At the r²SCAN+rVV10 level, a (1 1 0)-oriented surface of orthorhombic SnGe2 (#74) (H-terminated 9.9 Å slab) shows an IP of 4.8 eV.
According to r2SCAN, a (1 1 0)-oriented surface of tetragonal K3In2Br5 (#139) (slab thickness = 6.5 Å) has an IP of 5.0 eV.
At the TASK level, a (1 1 0)-oriented surface of cubic MgCuP (#216) (slab thickness = 6.1 Å) shows an IP of 3.6 eV.
According to PBEsol, a (0 0 1)-oriented surface of monoclinic barium tungsten oxide (#11) (slab thickness = 14.6 Å) has an IP of 6.5 eV.
According to r2SCAN, a (1 1 0)-oriented surface of cubic Cs2AgIrCl6 (#225) (slab thickness = 14.2 Å) has an IP of 5.7 eV.
At the r²SCAN+D3(BJ) level, a two-dimensional structure of triclinic NbSe2Cl2 (#2) (1 monolayer) shows an IP of 5.5 eV.
According to HSE06, the (001) surface of KAt (Fm-3m) (14.4 Å film) has an IP of 6.1 eV.
According to r2SCAN, a (1 0 0)-oriented surface of orthorhombic Hf2N2Se (#71) (slab thickness = 7.1 Å) has an IP of 4.2 eV.
According to PBEsol, a (0 1 0)-oriented surface of monoclinic LaSeO3F (#11) (slab thickness = 11.1 Å) (remark: doubtful: the cells may differ in a second way, such as a distortion that only some of them made, so their differences needn't come from the stated change) has an IP of 6.5 eV.
According to HISS, O substituting for F (site 2 of 6) in a sheet of ZnBi2F12 (2.78% O) has an IP of 12.4 eV.
At the PBEsol level, a (0 0 1)-oriented surface of monoclinic BaH4O2Br2 (#15) (slab thickness = 15.2 Å) shows an IP of 6.6 eV.
According to HSE06, the (11-20) surface of YTlSeTe (P-6m2) (8.4 Å film) has an IP of 4.9 eV.
At the rev-vdW-DF2 level, a (0 0 1)-oriented surface of orthorhombic ordered K0.5Li0.5CuCl2 (#23) (slab thickness = 8.0 Å) (remark: doubtful: the result may owe much to the strain of another method's geometry) shows an IP of 5.6 eV.
According to rev-vdW-DF2, a two-dimensional structure of hexagonal manganese dibromide (#186) (1 monolayer) has an IP of 6.1 eV.
At the r2SCAN level, a (1 0 0)-oriented surface of orthorhombic Cs3AuGe4 (#59) (slab thickness = 10.7 Å) shows an IP of 2.5 eV.
At the SCAN+rVV10 level, a (0 1 0)-oriented surface of monoclinic Pb3SnS4 (#11) (slab thickness = 6.2 Å) shows an IP of 4.7 eV.